Computed values

r2SCAN+U run on Ga4 Mn1 O8 [C2/m], temp. 600 K finished: κL along a in a single 100 nm grain = 3.4 W m-1 K-1, grain-interior phonon thermal conductivity parallel to b at 100 nm grain size = 9.3 W m-1 K-1, single-grain lattice thermal conductivity κl (c axis, 100 nm grain) = 4.2 W m-1 K-1
r2SCAN run on CaAu2O4 [I41/a], at 300 K finished: κL along a in a single 100 nm grain = 5.9 W m-1 K-1, grain-interior phonon thermal conductivity parallel to b at 100 nm grain size = 5.9 W m-1 K-1, single-grain lattice thermal conductivity κl (c axis, 100 nm grain) = 6.8 W m-1 K-1